First-principles data

Q: What does GGA-PBE give for MgLaTl [P-62m]?
A: The bulk modulus is 46 GPa.

Task: estimate the GGA-PBEsol result for As incorporated on the Se sublattice (As_Se) (site 2 of 3) in a sheet of antimony selenide (Sb2Se3) (16.7% As) (remark: doubtful).
Answer: work function φ 4.95 eV

Q: What does vdW-DF-C09 give for the (100) face of umangite (Cu3Se2) (12.5 Å film)?
A: The calculated band gap Eg is 0.00 eV.

Task: estimate the GGA-PBEsol result for a (11-20) surface slab of molybdenum mononitride (MoN) (about 9 Å thick).
Answer: work function φ 4.41 eV

Task: estimate the PBE+D3(BJ) result for the (010) face of In2GaSb2As [Cm] (6.7 Å film) (remark: doubtful: it includes the strain energy of another functional's geometry).
Answer: surface energy σ 0.63 J/m^2

Task: estimate the HSE06@PBE result for the (11-20) face of thallium arsenic selenide (Tl3AsSe3) [R3m] (14.6 Å film).
Answer: E_vac − E_VBM 4.95 eV

Task: estimate the MACE-MPA-0+D3(BJ) (machine-learned potential) result for the (100) face of ordered Mg0.4Zn0.6O [C2/m] (13.6 Å film).
Answer: surface energy σ 1.38 J/m^2

Task: estimate the GGA-PBEsol result for the (001) face of face-centered cubic platinum (3.9 Å film).
Answer: avg. NN distance rNN 2.703 Å, distance between the top and bottom atomic planes of the slab 1.863 Å and min. internuclear distance 2.703 Å